* monoclinic ZrO2 (space group P21/c), Nb_Zr–Ga_Zr, charge +1, spin 1/2, about C1 symmetry, nucleus: Zr with 7 O at 2.04 to 2.31 Å, 2.31 Å from the atom with the most spin: r2SCAN on HSE06 geometries (remark: a lower, rearranged state exists; the isotropic part lacks core polarization; in a test radical the isotropic part was over 25% off the all-electron value) ⁹¹Zr anisotropic hyperfine coupling constant b (A∥ = a + 2b) 0.59 MHz
* H2 on Al/Rh-terminated RhAl(110) in the presence of preadsorbed CH3 (8.9 × 10¹⁴ cm⁻²), 1.01 nm² cell: rev-vdW-DF2 (remark: a rough estimate, and no saddle) energy barrier for the molecule to penetrate the adlayer, relative to the gas phase 0.41 eV
* α-cristobalite SiO2(101) with 4.9 single silanols per nm², band of the N-C stretch of CH3 bonded to N (mixed with the torsion of OH bonded to Si; C-C stretch of CH3 bonded to C; the lower in wavenumber of 2 such; one mode per cell) at the reacting site after the step O-H* + Hf(NEtMe)4 → O-Hf(NEtMe)3* + HNEtMe, 1.6 nm² cell: r2SCAN+rVV10 (remark: such values missed their lab check in r2SCAN+rVV10; the product may have lower forms) harmonic normal-mode frequency 1000 cm⁻¹
* β-Ga2O3, point defect Bi_Ga, charge +1, spin 1/2, on the Ga site with 6 O at a mean 2.00 Å, about Cs symmetry, nucleus: Ga with 6 O at 1.91 to 2.12 Å, 3.16 Å from the atom with the most spin, mean of 2 alike: PBEsol on HSE06 geometries (remark: the isotropic part lacks core polarization) ⁶⁹Ga isotropic hyperfine coupling 0.58 MHz, Ga-69 dipolar hyperfine constant A_dip (A∥ = A_iso + 2A_dip) 0.41 MHz
* ZnMgSe2 (space group P-4m2), point defect Ca_Mg, an ordered alloy: HSE06 hybrid DFT nearest-neighbour distance d_NN of Ca (neighbour: Se), charge 0 2.75 Å, off-centre displacement of the Ca atom at charge 0 0.01 Å
* rutile TiO2 codoped with 1 Bi_Ti and 1 Ta_Ti per 16 f.u., lowest arrangement found, stress-free, space group P1, the ideal rutile cell's axes a ≤ b: r2SCAN+rVV10 (remark: not checked against measurements; the rutile cell can't hold a distortion that may lower it) a-axis lattice constant 4.635 Å, unit-cell dimension b 4.635 Å, c 3.004 Å, V_f.u. 32.27 Å³, maximum angular distortion of the unit cell from 90° 0.5 deg
* periclase (MgO), point defect Sn_Mg, net spin 1 μB at charge +1 and 0 μB at charge 0: HSE06 hybrid DFT (remark: one charge is never the lowest (negative U)) (1+/0) thermodynamic transition level above the valence band edge 4.32 eV, (1+/0) thermodynamic transition level below the conduction band edge 2.22 eV
* aqueous-phase Si–H bond scission by H2O with NH3 assistance in the Si model cluster Si(SiH3)2F-H, 3 further explicit waters, etchant at 1 mol/L, associative path: PBE0-D3(BJ)/SMD//B3LYP-D4 (remark: this method missed its lab check) free energy of the pre-reaction complex with respect to the isolated reactants at 25 °C 22.8 kJ mol⁻¹, relative Gibbs energy of TS1 (Si-O bond forming and H transfer, 25 °C, separated reactants taken as zero) 22.7 kJ mol⁻¹, ΔG(INT) vs. separated reactants (adduct, 25 °C) 17.3 kJ mol⁻¹, free energy of the Si–H cleavage/H-transfer transition state TS2 at 25 °C relative to the reactants at infinite separation 42.8 kJ mol⁻¹, Gibbs free energy of the product complex relative to the separated reactants at 25 °C -61.4 kJ mol⁻¹
* pristine tantalum (110) substrate, Si atom (in H3NSi3; bonded to H, N and Si, and to 3 Ta of the surface; one of 2 alike) of reacted trisilylamine (split into H3NSi3 (on Ta) and 6 × H (on Ta)), coverage 0.81 per nm²: PBEsol ΔSCF on r2SCAN+rVV10 geometries (remark: not checked against measurements; other products may be lower) vacuum-referenced Si 2p3/2 BE shift (adsorbate-free substrate's work function added) from the gas-phase SiH3(NSi2H6) value for Si with bonds to 3 H and N -2.39 eV
* α-GaN, point defect Rh_i, charge +1, spin 1, about C3v symmetry, nucleus: Rh with 6 N at 2.22 to 2.43 Å and 6 Ga at 2.29 to 2.61 Å, part of the defect and with the most spin: PBEsol on HSE06 geometries (remark: transition-metal guests' couplings missed their lab check; the orbital term is left out, and may be large) ¹⁰³Rh isotropic hyperfine parameter a 32.0 MHz, anisotropic ¹⁰³Rh hyperfine constant b (A∥ = a + 2b) 2.21 MHz
* the aqueous cleavage of the Si-O bond of Si(OH)F2-OSiH3 (a cluster model of SiO2) by HF, 1 further explicit water, etchant at 1 mol/L, associative path: DLPNO-CCSD(T)/CBS//B3LYP-D4 plus ωB97M-V/SMD solvation (remark: this method missed its lab check; the change with temperature is unreliable) log10 of the reaction rate per bond in 1/s from the Eyring equation at 80 °C with 1 M etchant 2.8
* Sn-substituted InGaZnO4 (R3m, 25% of the Zn sublattice, 3.1×10²¹ cm⁻³), crystal with Ga and Zn in separate layers, periodic array of neutral dopants, at the undoped r2SCAN lattice, site symmetry m, no spin-orbit coupling: HSE06 on r2SCAN geometries (remark: not checked against measurements; the host is distorted throughout the cell; another form is close in energy, and other methods may prefer it; the conduction band edge is ill-defined) dopant-induced shift of the lowest CBM sublevel -1.365 eV, spectral weight of the lowest sublevel of the split CBM 64 %, conduction band edge shift ΔE_c on doping (second-lowest split level) 1.421 eV, spectral weight carried by the second-lowest level arising from the conduction-band-edge splitting 33 %